First-principles data

Task: estimate the LAK on r2SCAN geometries result for a Ga atom (with a share of the trapped electrons; neighbours O at 1.89, 1.90 and 1.91 Å; nearest metal Zn at 2.56 Å; 1.7 Å from the defect) at an O vacancy (charge 0; the missing O was bonded to 1 In, 1 Ga and 1 Zn; nearest metals Ga at 1.7 Å, Zn at 1.8 Å, In at 2.4 Å, Zn at 3.2 Å and In at 3.4 Å) in amorphous InGaZnO4 (remark: such values missed their lab check; a learned potential made the glass; the sign means little, as η is near 1).
Answer: ⁷¹Ga quadrupole coupling constant (C_Q) 17.8 MHz and η_Q 0.94